cubic CaLaPdCu (#216) by PBEsol -> elastic Debye temperature 230.9 K
monoclinic pentalithium gallate (#10) by PBEsol -> elastic Debye temperature 702.5 K
orthorhombic Ca2SnSe2S2 (#55) by HISS -> elastic Debye temperature 311.0 K
triclinic Ba2Al3GaO8 (#1) by HSE06 -> elastic Debye temperature 414.5 K
monoclinic La4NAsSb2 (#10) by PBEsol -> elastic Debye temperature 198.0 K
tetragonal CdNbAu2 (#123) by BEEF-vdW -> elastic Debye temperature 209.8 K
Mo4AlPt3 (Amm2) by PBEsol -> elastic Debye temperature 371.6 K
orthorhombic NbMo5PtIr (#25) by PBEsol -> elastic Debye temperature 375.4 K
orthorhombic Pd5Pt (#65) by PBEsol -> elastic Debye temperature 283.4 K
tetragonal Fe7NiN2 (#139) by PBEsol -> elastic Debye temperature 482.9 K
orthorhombic IrSiGe (#31) by HSE06 -> elastic Debye temperature 393.1 K
Ta2AuAl (P4/mmm) by PBEsol -> elastic Debye temperature 302.1 K